Computed values

crystal, case, theory, largest O-Si-O angle [degrees]
gaseous Si(NMe2)(OMe)3, name: (dimethylamino)trimethoxysilane, ωB97X-D3(BJ), 113
gaseous Si(NH2)(OMe)3⁺, "doublet, cation of: aminotrimethoxysilane", ωB97X-D3(BJ), 120
gaseous SiCl(OH)3⁺, "doublet, cation of: chlorotrihydroxysilane", ωB97X-D3(BJ), 117
gaseous SiCl(OMe)3⁺, "doublet, cation of: chlorotrimethoxysilane", ωB97X-D3(BJ), 116